Calculated properties

## Al1 Li12 Mg6 (space group R-3, No. 148)
r²SCAN+rVV10 results
volume: 21 Å³ per atom

## BiInSe3 (space group P21/m), (100) surface
r²SCAN+rVV10 results
surface energy: 0.3 J/m²

## Pd3Te2Se6 (space group R-3)
r²SCAN results
volume: 23 Å³ per atom

## Sc1 Te3 (space group P2<sub>1</sub>/m, No. 11)
r²SCAN+rVV10 results
formation energy: -0.8 eV per atom